| formula | space group | system | method | result | measured |
|---|---|---|---|---|---|
| orthorhombic Nb2TiN4 | Cmcm, #63 | - | r2SCAN meta-GGA | surface energy of the lowest termination of the easiest face at the N-rich limit 0.99 J/m²; work function of the lowest termination of the easiest face at the N-rich limit 4.45 eV | - |
| tetragonal BeMg3S4 | I-42m, #121 | - | r2SCAN meta-GGA | density 2.15 g/cm³; energy above competing phases 60 meV/atom; cohesive energy 4.09 eV/atom | - |
| AgCd2AlTe4 | I-42m | Mg on Al's site | the study of a defect (r2SCAN+rVV10, against HSE06's band edges) | defect's formation energy in mid-gap, under the growth that favours it 0.22 eV | - |
| trigonal LaLi3As2 | P-3m1, #164 | - | r2SCAN meta-GGA | magnetic moment 0.00 μB per atom | - |
| monoclinic Rb2SHBr | P21/m, #11 | - | r2SCAN+rVV10 | magnetic moment 0.00 μB per atom | - |
| Hf3Zr6N | Cmc21 | (150) surface | r2SCAN meta-GGA | work function 3.23 eV | - |
| hexagonal niobium phosphide(20-21) slab | P-6m2, #187 | - | r2SCAN+rVV10 | surface energy 2.59 J/m² | - |
| hexagonal chromium gallium carbide | P63/mmc, #194 | - | r2SCAN meta-GGA | calculated band gap 0.00 eV | band gap = 0 eV (Cr2AlC type, a metal, no gap) |